Calculated properties

rearranged form of fluorinated wurtzite ZnO(10-10), with F, recoil ejection of Zn from the surface, kick along the outward normal to Zn, 4 Zn-F and 1 Zn-O bonds to the surface, 1.34 Å below the highest atom, 1.34 nm² cell at 0 K
functional: r²SCAN molecular dynamics
remark: not checked against measurements; may be off, as the trajectory didn't conserve energy well
estimated final outward KE of escaped ZnF2 following a recoil of 4.854 eV: 0.05 eV